Calculated properties

r2SCAN run on pristine Mo(110) after an uptake of 10.7 S atoms nm⁻², recoil ejection of S from the surface, topmost S, bonded to 3 Mo atoms of the slab, initial velocity along the outward normal, 0.84 nm² supercell, T = 0 K finished: mean d_S-Mo to the surface prior to the kick = 2.38 Å, Bader effective charge of the struck sulfur atom before momentum transfer = -0.55 e, pre-recoil average Bader net charge of the molybdenum atoms bonded to it = 0.53 e